crystal; space group; case; functional; remark; work function [eV]
AgAuPdSn(110) surface; F-43m; film thickness 4.6 Å; HISS; doubtful; 4.4